{"compound": "monoclinic Bi2Cd3K2Na2Sb2Zn", "space_group": "Cm", "method": "DFT-LDA", "remark": "doubtful: it includes the strain energy of another functional's geometry", "mixing enthalpy with respect to P3m1 KNaCd2BiSb and P3m1 KNaZn2BiSb [meV atom⁻¹]": -0.721}